Simulation summary

Task: estimate the r2SCAN+U result for a neutral O vacancy in brannerite-type MnV2O6 in C2/m.
Answer: total magnetic moment difference (cell with one vacancy minus perfect cell) 2 μ_B

Q: What does r2SCAN+rVV10 give for a neutral Au vacancy in K$_5$AuAs$_2$ in #194?
A: The total magnetic moment difference (cell with one vacancy minus perfect cell) is 1 μ_B.

Task: estimate the DFT-r2SCAN result for a neutral Bi vacancy in Bi$_3$Sb in #160.
Answer: total magnetic moment difference (cell with one vacancy minus perfect cell) 0.00 μ_B

Q: What does r2SCAN+U give for a neutral O vacancy in CdNi$_2$TeO$_6$ in #146?
A: The total magnetic moment difference (cell with one vacancy minus perfect cell) is 0.00 μ_B.